NaInPI (space group R3m)
functional: HSE06@PBE
theoretical minimum direct band gap: 1.886 eV

SnO2 (space group P4_2/nmc)
functional: PBE0
theoretical minimum direct band gap: 3.513 eV
experiment: SnO2 (P42/mnm): band gap = 3.7 eV (n-type)

HfZr2O6 (space group C2), uniaxial [001] strain of -3%, laterally clamped
functional: HSE06@PBE
theoretical minimum direct band gap: 6.239 eV

In2PSb (space group P-4m2), shear strain of +1.2% between the [100] and [001] directions
functional: PBE0
theoretical minimum direct band gap: 0.933 eV